| crystal | symmetry | case | functional | surface energy [J/m²] |
|---|---|---|---|---|
| LaY | #166 | (10-10) facet, film thickness 7.4 Å | PBE | 0.93 |